Na on Ta's site in amorphous Ta4N5, mean over sites by RPBE on r2SCAN geometries (remark: not checked against measurements; a learned potential made the glass; only 1 site gave a value; sites were chosen for an easy hop of the host's atom) -> binding energy to a neighbouring Ta vacancy (positive if they attract) -0.64 eV, barrier to hop into a neighbouring Ta vacancy 0.87 eV, activation energy of the vacancy hop relative to Ta's own (barrier difference less binding) 0.23 eV
aqueous acid–base equilibrium [Ti(C₆H₅O₇)(OH)(H₂O)₂] ⇌ H⁺ + [Ti(C₆H₅O₇)(OH)₂(H₂O)]⁻, ligand, in any protonation state: citrate by PBE0-D3(BJ)/SMD//B3LYP-D4 with no outer waters and a literature proton hydration energy (remark: the same calculation in ωB97M-V/SMD missed its lab check; the method's mean absolute error on like measurements is 4.1 log units) -> pKa at 25 °C 1.3
an isolated pair of neutral Rb and Pt atoms, lowest electronic state found, spin-unrestricted by scalar-relativistic r2SCAN -> net number of unpaired spins (0.8 Å apart) 1, net number of unpaired spins (0.9 Å apart) 1, net number of unpaired spins (1 Å apart) 1, net number of unpaired spins (1.1 Å apart) 1, net number of unpaired spins (1.2 Å apart) 1, net number of unpaired spins (1.3 Å apart) 1
alpha-quartz SiO2 [P3221], Al on Si's site next to interstitial Cu, charge -1, spin 1/2, about C2 symmetry, nucleus: Cu with 2 O at 2.07 Å and 1 Si at 2.30 Å, part of the defect and with the most spin by DD-PBE0 on HSE06 geometries (remark: this charge is never the stable one) -> net spin on the atom (in its Voronoi cell) 0.321 electrons
freestanding (210)-oriented film of rocksalt MgO (Fm-3m, 14 cation layers thick), adsorbate-free by PBEsol on r2SCAN+rVV10 geometries (remark: not checked against measurements) -> surface energy (mean of both faces) 1.75 J/m², energy relative to the bulk rock salt (Fm-3m) phase 305.5 meV per cation, magnitude of the difference between its faces' vacuum levels 0.00 eV
amorphous 4:1:1 indium-gallium-zinc oxide, Ga atom (bonded to 4 O; 3.31 Å from the defect) at an O vacancy holding one H (charge +1; as H on metal; the missing O was bonded to 3 In and 1 Ga; nearest metals In at 2.2 Å, In at 2.3 Å, Zn at 2.8 Å, In at 2.8 Å and Ga at 3.3 Å) by DFT (r2SCAN) (remark: such values missed their lab check; a learned potential made the glass; the sign means little, as η is near 1) -> quadrupole coupling C_Q of ⁷¹Ga 18.0 MHz, field-gradient asymmetry η 0.92
molybdenum [Im3̄m], substitutional Nb on the Mo site at the maximum of the generalized stacking fault energy (GSFE) curve for 1/2[11̄1] slip on the (110) plane by PBEsol on r2SCAN geometries (remark: not checked against measurements) -> segregation energy (on the site nearest the fault plane, negative if bound) -0.005 eV
star-C4 adsorbed on Al-terminated Al3Ti(110), star-C4: three bare carbon atoms around a fourth by rev-vdW-DF2 (remark: this method missed its lab check) -> formation energy (against CH4(g) and H2(g)) 7.20 eV
an isolated pair of neutral Ge and Pd atoms, lowest electronic state found, classical scattering by the repulsive part of the potential, by centre-of-mass energy by scalar-relativistic Hartree-Fock (remark: not checked against measurements) -> momentum-transfer cross section (at 100 eV) 4.39 Å², momentum-transfer cross section (at 300 eV) 2.84 Å², momentum-transfer cross section (at 1000 eV) 1.53 Å², momentum-transfer cross section (at 3000 eV) 0.819 Å²
the reaction CH3NH* → CH3* + NH* on Si-terminated MnP-type RhSi(011) (axes b < a < c) by harmonic transition-state theory on RPBE//rev-vdW-DF2 -> log10 of the forward rate constant in s⁻¹ (200 °C) -18.5, log10 of the forward rate constant in s⁻¹ (300 °C) -13.2, log10 of the forward rate constant in s⁻¹ (400 °C) -9.4, log10 of the backward rate constant in s⁻¹ (300 °C, per site at unit coverages) -8.4
free-standing (110)-oriented film of polar orthorhombic HfO₂ (Pmn21, 3 cation layers thick), indexed with a = 3.4 Å, b = 5.1 Å, c = 3.8 Å, no adsorbates by r2SCAN+rVV10 (remark: not checked against measurements) -> surface energy (mean of both faces) 1.66 J/m², energy relative to the bulk monoclinic (P21/c) phase 912.8 meV per cation, energy of the crystal that it was cut from relative to the bulk monoclinic (P21/c) phase 109.9 meV per cation, magnitude of the difference between its faces' vacuum levels 0.00 eV
amorphous InGaZnO4, O atom (bonded to 2 In, 1 Ga and 1 Zn; 3.96 Å from the defect) at interstitial H (charge -1; as H on metal; nearest metals In at 1.9 Å, In at 1.9 Å, Ga at 2.8 Å, Ga at 2.8 Å and Zn at 3.2 Å) by DFT (r2SCAN) (remark: such values missed their lab check; a learned potential made the glass; usually not the lowest form at this charge; includes a lasting rearrangement of the glass) -> quadrupole coupling C_Q of ¹⁷O -3.44 MHz, field-gradient asymmetry η 0.11